First-principles data

Formula & Symmetry & Case & Method & Remark & Result \\
\hline
gaseous ZnMe2(PH3) & - & name: dimethyl(phosphine)zinc & binary-encounter-Bethe (BEB) theory on G0W0 levels//ωB97X-D3(BJ) & not checked against measurements & electron kinetic energy at the ionisation cross-section peak (E_peak) 72 eV \\
reaction Co(tmeda)Cl2* + SiI3* → Co(tmeda)Cl* + SiClI3* on Si-terminated CoSi2(111) & - & tmeda: tetramethylethylenediamine & rev-vdW-DF2 & this method missed its lab check; close to its periodic image, so may depend on the cell's size; the path may rise further; the barrier may be far too high, as the path may not begin at the reactant's lowest pose; only an estimate, as no saddle converged & E_a relative to separately adsorbed reactants 1.77 eV \\
Si–N bond scission by aqueous HF/HCl in the SiN_x model cluster Si(NH2)2(OH)-NH2 & - & 3 further explicit waters, etchant at 1 mol/L, its parts already together, associative path & ωB97M-V/SMD//B3LYP-D4 & this method missed its lab check & ΔG(INT3, adduct) vs. separated reactants at 25 °C -97.3 kJ mol⁻¹; G_rel (TS4, Si-F formation, 25 °C, zero at separated reactants) -76.6 kJ mol⁻¹; relative Gibbs energy of intermediate 4 (adduct, 25 °C, separated reactants taken as zero) -170.9 kJ mol⁻¹; G_rel of the 5th TS (Si-N bond scission, T = 25 °C, referenced to separated reactants) -134.7 kJ mol⁻¹; relative Gibbs energy of the post-reaction complex (25 °C, separated reactants as zero) -173.2 kJ mol⁻¹ \\
monoclinic HfO2 & P21/c & Sr on Hf's site next to W on Hf's site, charge -1, spin 1/2, about C1 symmetry, nucleus: Hf with 7 O at 2.04 to 2.22 Å, 3.39 Å from the atom with the most spin & r2SCAN on HSE06 geometries & - & spin-up minus spin-down electron count in the atom's Voronoi cell 0.007 electrons \\
pristine TiN (100) facet & - & surface Ti atom (bonded to 5 N, and to N of the adsorbate; 0.1 Å below the adsorbate-free surface's top heavy atom) beside intact adsorbed SiH3(NMe2), coverage 0.86 per nm² & r2SCAN ΔSCF on r2SCAN+rVV10 geometries & its lab check passed, but had no case like this & Ti 2p3/2 CLS relative to the substrate component 0.03 eV; initial-state term of ΔE_B(Ti 2p3/2) relative to the substrate line 0.11 eV; Ti 2p3/2 XPS shift due to final-state effects, measured from the substrate's own peak -0.08 eV \\
dissociation of [In(C2H3N3)2(H2O)4]³⁺ into [In(C2H3N3)2(OH)(H2O)3]²⁺ and H⁺ in water & - & ligand, in any protonation state: 1,2,4-triazole & ωB97M-V/C-PCM//B3LYP-D4 with no outer waters and a literature proton hydration energy & the same calculation in ωB97M-V/SMD missed its lab check & acidity constant pK_a at 25 °C -5.8 \\
(0001) face of beta-Si3N4 with surface densities of 6.0 nm⁻² F and 6.0 nm⁻² NH & - & intact adsorbed HfCl4, coverage 0.67 per nm² & r2SCAN on r2SCAN+rVV10 geometries & - & vacuum-level shift upon adsorption (vs. the adsorbate-free surface) 0.44 eV \\
HCl adsorbed on a silicon-terminated Mo3Si(110) slab precovered with 8.9 chlorine atoms per nm² & - & 1.35 nm² cell & rev-vdW-DF2 & this method missed its lab check on clean surfaces & adsorption energy, with more negative values meaning stronger binding -0.20 eV; adsorption energy penalty vs. the clean surface (positive = weaker binding) 0.09 eV \\
diamond cubic elemental silicon & - & substitutional Bi (BiSi), charge 0, spin 1/2, about Td symmetry, nucleus: Si with 4 Si at 2.36 Å, 6.8 Å from the atom with the most spin, mean of 4 alike & r2SCAN on HSE06 geometries & the cell is far too small for this state; the isotropic part lacks core polarization & Si-29 contact hyperfine constant -6.03 MHz; ²⁹Si anisotropic HFCC A_aniso (A∥ = A_iso + 2A_aniso) -0.16 MHz \\
β2(2×4) reconstruction of otherwise bare GaAs(001) & - & reaction AsH3(g) + CH3* → AsH2* + CH4(g) (exchange with a surface group; the molecule's H atom bonds to the surface group's C atom, and the rest of the molecule stays on the surface) at a surface Ga atom at the trench's edge, a neighbouring As bears H, 2.55 nm² cell & rev-vdW-DF2//r2SCAN+rVV10 & not checked against measurements & activation barrier relative to the adsorbed state 1.15 eV; ΔE‡ measured from the infinitely separated reactants 0.69 eV; energetic span of the reaction path, desorption included (largest rise from any state to a later one) 1.15 eV \\
glassy As2Se3 & - & one N2 molecule, at one cell's bottleneck, centred 2.19 Å from the nearest atom of the undisturbed glass, closest contact N to As 2.99 Å, at the transition state & r2SCAN+rVV10 & a learned potential made the glass; what the saddle joins is unconfirmed; the barrier is only a lower bound for its path & net charge of the molecule from Bader analysis -0.09 e; bond length of the molecule 1.115 Å; largest single-atom displacement of the glass network 1.55 Å; strain energy E_strain of the host glass 0.86 eV \\
Ag/RuAl(110) (single adatom, bare surface) & - & - & transition-state theory on RPBE with rev-vdW-DF2's prefactor & the same calculation in r2SCAN+rVV10 missed its lab check on barriers & adatom hop rate per path along the easy diffusion direction at 25 °C 2.3e+08 s⁻¹; adatom hop rate per path along the easy diffusion direction at 100 °C 1.2e+09 s⁻¹; adatom hop rate per path along the easy diffusion direction at 250 °C 7.3e+09 s⁻¹; adatom hop rate per path along the easy diffusion direction at 400 °C 2e+10 s⁻¹ \\